| Compound | Space group | System | Functional | Remark | Result |
|---|---|---|---|---|---|
| Cu2HfTe3 | P21/m | - | HSE12s | - | computed lowest direct bandgap 0.522 eV |
| monoclinic MnPdSeS$_{3}$ | Cm | - | r2SCAN+rVV10 | - | net spin moment 0.48 Bohr magnetons per atom |
| hexagonal TiNiGe | P$\bar{6}$2m | under biaxial strain of -1.6% in the (10$\bar{1}$0) plane | PET-MAD-S 1.6 (machine-learned potential) | - | energy difference ΔE with respect to the unstrained lattice 5.745 meV atom⁻¹; ⟨σ$_{∥}$⟩ (tension positive) -4.391 GPa |
| tetragonal Rb$_{3}$RhO$_{4}$ | I4/mmm | uniaxial [100] strain of -1% | PET-OMat-S (machine-learned potential) | - | energy difference ΔE with respect to the unstrained lattice 0.393 meV atom⁻¹; applied uniaxial stress (σ > 0 for tension) -0.604 GPa |
| HgBe2S2Te | P3m1 | - | DFT-PBEsol | - | DOS within ~0.4 eV of E$_{F}$ 0.254 states/eV per atom |
| Hf2Al | I4/mmm | - | OFR2 | - | formation enthalpy -0.27 eV atom⁻¹ |
| SnGe5C2 | Pmm2 | - | PET-OMat-S (machine-learned potential) | - | Θ$_{D}$ (elastic) 392.0 K |
| tetragonal copper cadmium germanium selenide | - | - | hybrid DFT (HSE06) | - | formation enthalpy -0.47 eV atom⁻¹ |
| L12 PtCo$_{3}$ | - | - | PET-OMat-S (machine-learned potential) | - | volume per atom 11.5 Å^3/atom |
| tetragonal CrNi$_{2}$Al$_{3}$ | P4/mmm | - | DFT (r2SCAN) | not the ground state | density 5.546 g cm⁻³; avg. NN distance r$_{NN}$ 2.511 angstrom; unit-cell edge length a 2.888 angstrom; unit-cell edge length c 8.985 angstrom; ⟨d⟩ from the Cr site to its 14 NNs 2.764 angstrom |
| trigonal Mo$_{2}$SSe$_{2}$Te | P3m1 | +3% biaxial strain in (0001), no Poisson relaxation | GLLB-SC | - | computed electronic band gap 0.15 eV |
| C14 TaCo2 | P63/mmc | +3.6% biaxial strain in the (10-10) plane, other dimensions held | MS-PBEl | - | DOS within ~0.4 eV of E$_{F}$ 1.399 states/eV per atom |
| ZnSnSi2O6 | R-3 | - | r2SCAN+rVV10 | - | density 4.508 g cm⁻³; avg. NN distance r$_{NN}$ 1.828 angstrom; unit-cell edge length a 4.745 angstrom; unit-cell edge length c 38.11 angstrom; ⟨d⟩ from the Zn site to its 3 NNs 1.881 angstrom |
| tetragonal LiSr$_{2}$AgO$_{4}$ | P4/mmm | - | vdW-DF-C09 | - | second-order elastic constant C$_{33}$ 170.3 GPa; second-order elastic constant C$_{44}$ 44.32 GPa; Poisson's ratio (Voigt–Reuss–Hill average) 0.259; aggregate compressional wave velocity V$_{P}$ 5.652 km s⁻¹; transverse elastic wave velocity in the polycrystal 3.225 km s⁻¹; Θ$_{D}$ (elastic) 445.0 K |
| WAg | Pm-3m | - | DFT (LDA) | - | DOS within ~0.2 eV of E$_{F}$ 1.227 states/eV per atom; average Fermi velocity 3.743 10⁵ m/s |
| orthorhombic BaSr$_{2}$CaS$_{4}$ | Cmmm | under biaxial strain of -3% in the (001) plane | PET-OMat-S (machine-learned potential) | - | energy difference ΔE with respect to the unstrained lattice 16.23 meV atom⁻¹; ⟨σ$_{∥}$⟩ (tension positive) -3.203 GPa |